Within r2SCAN, fluorite AuAl2(110) under a thin melt-quenched TiN layer (44×10¹⁴ atoms/cm² in the layer, 2-sample average, 153 Å² lateral cell) (remark: a learned potential made the layer; the bare face reconstructs in this cell) is found to have a d_Al-N (mean, added atom–substrate bonds) of 1.98 angstrom, a d_Al-Ti (mean, added atom–substrate bonds) of 2.97 angstrom and a d_Au-Ti (mean, added atom–substrate bonds) of 2.93 angstrom.
Within r2SCAN, D513 Cu2Al3(11-20) with one adsorbed N atom per cell (142 Å² surface supercell) is found to have a d_Al-N (mean, added atom–substrate bonds) of 1.89 angstrom and a d_Cu-N (mean, added atom–substrate bonds) of 1.96 angstrom.
Within r2SCAN, Al-terminated θ-CuAl2(001) under a thin melt-quenched TiN layer (layer of 44 atoms per nm², mean of 2 samples, 144 Å² surface cell) (remark: a learned potential made the layer) is found to have a d_Al-N (mean, added atom–substrate bonds) of 1.98 angstrom, a d_Al-Ti (mean, added atom–substrate bonds) of 2.94 angstrom and a d_Cu-Ti (mean, added atom–substrate bonds) of 3.23 angstrom.
Within r2SCAN, L12 Al3Li(111) under a thin melt-quenched TiN layer (43×10¹⁴ atoms/cm² in the layer, 2-sample average, 111 Å² lateral cell) (remark: a learned potential made the layer) is found to have a d_Al-N (mean, added atom–substrate bonds) of 2.00 angstrom, a d_Al-Ti (mean, added atom–substrate bonds) of 2.94 angstrom, a d_Li-N (mean, added atom–substrate bonds) of 2.12 angstrom and a d_Li-Ti (mean, added atom–substrate bonds) of 2.98 angstrom.